Simulation summary

formula; space group; system; functional; remark; E_surf [J/m²]
Al₂In₃As₄Sb; Imm2; (010) face, film thickness 8.5 Å; HSE06; -; 0.6
Ni2B; Pnma; (001) surface, 6.2 Å film; PBEsol; -; 2.5
Y₂RbCsSe₄; P-6m2; (11-20) face, film thickness 8.4 Å; PBEsol; -; 0.5
Zn₂AgBa; R-3m; (11-20) face, film thickness 6.7 Å; MS-PBEl; doubtful: it includes the strain energy of another functional's geometry; 0.6
P₄N₆O; Pnnm; (010) face, film thickness 10.3 Å; AM05; doubtful: it includes the strain energy of another functional's geometry; 1.2
CoMn; P-3m1; (10-10) face, film thickness 4.2 Å; PBEsol; doubtful; 3.0
AlIn₂Sb₃; Imm2; (010) face, film thickness 6.8 Å; vdW-DF3-opt2; doubtful: it includes the strain energy of another functional's geometry; 0.5
Sc₅Si₂Te₂; Cmce; (110) face, film thickness 12.9 Å; vdW-DF3-opt1; doubtful: it includes the strain energy of another functional's geometry; 1.5
Au₂Yb; I4/mmm; (110) face, film thickness 12.9 Å; r2SCAN+D4; doubtful: it includes the strain energy of another functional's geometry; 0.9
RhSb; Pnma; (001) face, film thickness 9.5 Å; HSE06; doubtful: it includes the strain energy of another functional's geometry; 1.1
IrSc₃O; R-3c; (10-10) face, film thickness 3.5 Å; r2SCAN; -; 1.3
V3Al; Fm-3m; (110) surface, 4.2 Å film; r2SCAN; -; 2.3